Formula	Space group	Case	Method	Result
Ag2Cu4Pt	No. 44	uniaxially strained by +2.4% along [100]	PET-OMAD-S (machine-learned potential)	strain energy 2.248 meV per atom; uniaxial stress (+ tensile, − compressive) 1.821 GPa
CaH2	Fm-3m	+1% biaxial strain in the (001) plane	DFT-LDA	strain energy 0.711 meV per atom; ⟨σ_∥⟩ (tension positive) 1.113 GPa